{"formula": "As3 La6 Sb1 Te2", "sg": "C2/m", "xc": "r2SCAN+rVV10", "La 5d orbital occupancy per atom": 2.0, "La 4f orbital occupancy per atom": 0.2, "occupied La 4f band centre relative to E_F [eV]": -2.13, "Sb 5s orbital occupancy per atom": 1.5, "occupied Sb 5s band centre relative to E_F [eV]": -8.97, "Sb 5p orbital occupancy per atom": 3.7}
{"formula": "Fe5 Mn1 O24 P6", "sg": "P1", "xc": "r2SCAN+U", "O 2p orbital occupancy per atom": 5.1, "centroid of the occupied O 2p PDOS (E_VBM = 0) [eV]": -3.67}
{"formula": "C6H4Cl2MnN2", "sg": "P2_1/c", "xc": "r2SCAN+rVV10", "Mn 3d orbital occupancy per atom": 5.2, "centroid of the occupied Mn 3d PDOS (E_VBM = 0) [eV]": -2.02, "C 2p orbital occupancy per atom": 2.6, "centroid of the occupied C 2p PDOS (E_VBM = 0) [eV]": -5.68, "N 2p orbital occupancy per atom": 3.4, "centroid of the occupied N 2p PDOS (E_VBM = 0) [eV]": -4.19}
{"formula": "Fe3 Mo2 Ni1", "sg": "P6_3/mmc", "xc": "r²SCAN", "Mo 4d orbital occupancy per atom": 5.4, "occupied Mo 4d band centre relative to E_F [eV]": -2.47, "Fe 3d orbital occupancy per atom": 6.7, "occupied Fe 3d band centre relative to E_F [eV]": -2.82, "Ni 3d orbital occupancy per atom": 8.8, "occupied Ni 3d band centre relative to E_F [eV]": -2.32}
{"formula": "C2 I1 Sr2", "sg": "P-1", "xc": "r2SCAN+rVV10", "C 2p orbital occupancy per atom": 3.4, "occupied C 2p band centre relative to E_F [eV]": -4.72, "I 5p orbital occupancy per atom": 5.7, "occupied I 5p band centre relative to E_F [eV]": -5.47}
{"formula": "La3Cu4Ag2", "sg": "C2/m", "xc": "r²SCAN", "Ag 4d orbital occupancy per atom": 9.7, "occupied Ag 4d band centre relative to E_F [eV]": -5.45}
{"formula": "Rb3DyHo2O6", "sg": "C2/m", "xc": "r²SCAN", "Rb 4p orbital occupancy per atom": 5.9, "centroid of the occupied Rb 4p PDOS (E_VBM = 0) [eV]": -10.00, "Dy 5d orbital occupancy per atom": 1.3, "centroid of the occupied Dy 5d PDOS (E_VBM = 0) [eV]": -1.63, "Ho 5d orbital occupancy per atom": 1.3, "centroid of the occupied Ho 5d PDOS (E_VBM = 0) [eV]": -1.62}
{"formula": "Ag2 Cl6 La1 Li1", "sg": "R3", "xc": "r2SCAN+rVV10", "Ag 4d orbital occupancy per atom": 9.9, "centroid of the occupied Ag 4d PDOS (E_VBM = 0) [eV]": -1.77, "La 5d orbital occupancy per atom": 1.5, "La 4f orbital occupancy per atom": 0.2, "centroid of the occupied La 4f PDOS (E_VBM = 0) [eV]": -2.09, "Cl 3p orbital occupancy per atom": 5.5}
{"formula": "Ge3 Se2 Te1", "sg": "P2_1/m", "xc": "r2SCAN+rVV10", "Ge 4s orbital occupancy per atom": 1.8, "centroid of the occupied Ge 4s PDOS (E_VBM = 0) [eV]": -7.45, "Ge 4p orbital occupancy per atom": 2.1, "Te 5s orbital occupancy per atom": 1.8, "centroid of the occupied Te 5s PDOS (E_VBM = 0) [eV]": -11.51, "Te 5p orbital occupancy per atom": 4.1}
{"formula": "As1 Cd1 I3 Zn2", "sg": "Pm", "xc": "r2SCAN+rVV10", "As 4p orbital occupancy per atom": 4.6, "centroid of the occupied As 4p PDOS (E_VBM = 0) [eV]": -1.70, "I 5p orbital occupancy per atom": 5.6, "centroid of the occupied I 5p PDOS (E_VBM = 0) [eV]": -2.47}
{"formula": "Ga1 Mn2 Pt9", "sg": "P4/mmm", "xc": "r²SCAN", "Mn 3d orbital occupancy per atom": 5.5, "occupied Mn 3d band centre relative to E_F [eV]": -2.88, "Pt 5d orbital occupancy per atom": 9.0, "occupied Pt 5d band centre relative to E_F [eV]": -3.49, "Ga 4s orbital occupancy per atom": 1.3, "occupied Ga 4s band centre relative to E_F [eV]": -7.05}
{"formula": "Sc5Au4Zn", "sg": "P4/mmm", "xc": "r²SCAN", "Sc 3d orbital occupancy per atom": 1.9, "occupied Sc 3d band centre relative to E_F [eV]": -2.28, "Au 5d orbital occupancy per atom": 9.6, "occupied Au 5d band centre relative to E_F [eV]": -5.25, "Zn 3d orbital occupancy per atom": 9.9, "occupied Zn 3d band centre relative to E_F [eV]": -7.31}
{"formula": "Ti2Pd3In2", "sg": "R-3m", "xc": "r²SCAN", "Ti 3d orbital occupancy per atom": 2.7, "occupied Ti 3d band centre relative to E_F [eV]": -2.18, "Pd 4d orbital occupancy per atom": 9.2, "occupied Pd 4d band centre relative to E_F [eV]": -4.00, "In 5s orbital occupancy per atom": 1.1, "occupied In 5s band centre relative to E_F [eV]": -6.24}
{"formula": "Cs2AlU3O12", "sg": "R-3m", "xc": "r²SCAN", "U 5f orbital occupancy per atom": 2.5, "occupied U 5f band centre relative to E_F [eV]": -1.89, "O 2p orbital occupancy per atom": 4.6, "occupied O 2p band centre relative to E_F [eV]": -2.10}
{"formula": "Cd1 Mg1 S2", "sg": "P3m1", "xc": "r²SCAN", "Cd 4d orbital occupancy per atom": 10, "centroid of the occupied Cd 4d PDOS (E_VBM = 0) [eV]": -7.32, "S 3p orbital occupancy per atom": 5.4, "centroid of the occupied S 3p PDOS (E_VBM = 0) [eV]": -1.83}
{"formula": "As1 Ba4 Bi1 Br2", "sg": "P2/m", "xc": "r2SCAN+rVV10", "Ba 5p orbital occupancy per atom": 6.0, "centroid of the occupied Ba 5p PDOS (E_VBM = 0) [eV]": -13.45, "Bi 6s orbital occupancy per atom": 1.8, "centroid of the occupied Bi 6s PDOS (E_VBM = 0) [eV]": -9.09, "Bi 6p orbital occupancy per atom": 5.0, "centroid of the occupied Bi 6p PDOS (E_VBM = 0) [eV]": -0.59}
{"formula": "C12H13F3N2O5", "sg": "P1", "xc": "r2SCAN+rVV10", "N 2p orbital occupancy per atom": 3.7, "centroid of the occupied N 2p PDOS (E_VBM = 0) [eV]": -6.84, "F 2p orbital occupancy per atom": 5.1, "centroid of the occupied F 2p PDOS (E_VBM = 0) [eV]": -6.53}
{"formula": "Au1 Pd9 Zr2", "sg": "P4/mmm", "xc": "r²SCAN", "Zr 4d orbital occupancy per atom": 2.7, "occupied Zr 4d band centre relative to E_F [eV]": -3.12, "Pd 4d orbital occupancy per atom": 9.3, "occupied Pd 4d band centre relative to E_F [eV]": -2.80, "Au 5d orbital occupancy per atom": 9.7, "occupied Au 5d band centre relative to E_F [eV]": -3.88}
{"formula": "C6H10N3O6PZn", "sg": "P-1", "xc": "r2SCAN+rVV10", "Zn 3d orbital occupancy per atom": 9.9, "centroid of the occupied Zn 3d PDOS (E_VBM = 0) [eV]": -4.15, "C 2p orbital occupancy per atom": 2.6, "centroid of the occupied C 2p PDOS (E_VBM = 0) [eV]": -5.22, "P 3p orbital occupancy per atom": 1.1, "centroid of the occupied P 3p PDOS (E_VBM = 0) [eV]": -5.32}
{"formula": "Ruddlesden–Popper Gd2Ti2O5S2", "xc": "r²SCAN", "Gd 5d orbital occupancy per atom": 1.6, "centroid of the occupied Gd 5d PDOS (E_VBM = 0) [eV]": -3.62, "Gd 4f orbital occupancy per atom": 7.1, "centroid of the occupied Gd 4f PDOS (E_VBM = 0) [eV]": -3.77, "Ti 3d orbital occupancy per atom": 2.0, "centroid of the occupied Ti 3d PDOS (E_VBM = 0) [eV]": -4.79}
{"formula": "Au1 Pd2 Sb1", "sg": "Fm-3m", "xc": "r²SCAN", "Sb 5p orbital occupancy per atom": 3.3, "occupied Sb 5p band centre relative to E_F [eV]": -4.34}
{"formula": "Mn1 Si1 Yb1", "sg": "Pnma", "xc": "r²SCAN", "Yb 5d orbital occupancy per atom": 2.0, "occupied Yb 5d band centre relative to E_F [eV]": -3.44, "Yb 4f orbital occupancy per atom": 13.7, "occupied Yb 4f band centre relative to E_F [eV]": -0.32, "Mn 3d orbital occupancy per atom": 5.5, "occupied Mn 3d band centre relative to E_F [eV]": -3.22}
{"formula": "Na1 S2 Sb1", "sg": "C2/m", "xc": "r²SCAN", "Sb 5s orbital occupancy per atom": 1.8, "centroid of the occupied Sb 5s PDOS (E_VBM = 0) [eV]": -8.45, "Sb 5p orbital occupancy per atom": 2.4, "S 3p orbital occupancy per atom": 4.8, "centroid of the occupied S 3p PDOS (E_VBM = 0) [eV]": -2.61}
{"formula": "Th3P4-type Nd3Se4", "xc": "r2SCAN+rVV10", "Nd 5d orbital occupancy per atom": 2.0, "Se 4p orbital occupancy per atom": 4.6, "occupied Se 4p band centre relative to E_F [eV]": -4.55}